DFT results

[r2SCAN meta-GGA] MnP-type PdSi in Pnma, dilute limit of Bi doping: E_sol(Bi_Si) = 1.84 eV, solution energy of Bi on the Si site at saturation = 1.84 eV, volume change per Bi atom substituting for Si = 14.3 Å3, binding energy E_bind of the Bi–vacancy pair (Bi on the Si sublattice) = 0.51 eV